Calculated properties

crystal	space group	experiment	method	result
La2YAgS5	Cmc21	-	r2SCAN shifted to the HSE06 gap	refractive index na at 589 nm 2.91; refractive index nb at 589 nm 2.95; refractive index along the c axis at 589 nm 2.90
rhombohedral Cs2CdU3S8	R3m, No. 160	-	r2SCAN+rVV10 shifted to the HSE06 gap	ordinary refractive index at 589 nm 3.23; refractive index along the c axis at 589 nm 2.00
BiInTa2O8	P-1	-	r2SCAN shifted to the HSE06 gap	principal index of refraction at λ = 589 nm with vibration direction 16° from c 2.25; refractive index at 589 nm in a direction 26° from the b axis 2.28; refractive index n for 589 nm light polarised nearly normal to the b–c plane 2.33
monoclinic BiInS3	P21/m, No. 11	-	r2SCAN+rVV10 shifted to the HSE06 gap	589 nm refractive index along an indicatrix axis inclined at 21° to a 3.27; refractive index nb at 589 nm 3.44; principal index of refraction at λ = 589 nm with vibration direction 18° from c 3.65
K2MoF5	C2/c	-	r2SCAN+U shifted to the HSE06 gap	refractive index along the c axis at 589 nm 1.48; refractive index nb at 589 nm 1.50; index of refraction for 589 nm light polarized perpendicular to the bc-plane 1.50
triclinic C8H6O4	P-1, No. 2	-	r2SCAN+rVV10 shifted to the HSE06 gap	589 nm refractive index along an indicatrix axis inclined at 27° to a 1.52; refractive index at 589 nm in a direction 32° from the b axis 1.90; principal index of refraction at λ = 589 nm with vibration direction 38° from c 2.19
tetragonal SeO2	P42/mbc, No. 135	refractive index 1.76 (at 589 nm, in the basal plane), refractive index 1.76 (at 589 nm)	r2SCAN+rVV10 shifted to the HSE06 gap	ordinary refractive index at 589 nm 1.99; refractive index along the c axis at 589 nm 2.10
monoclinic Ba3Bi2(PO4)4	C2/c, No. 15	-	r2SCAN shifted to the HSE06 gap + spin-orbit coupling	index of refraction for 589 nm light polarized perpendicular to the bc-plane 1.80; refractive index along the c axis at 589 nm 1.86; refractive index nb at 589 nm 1.86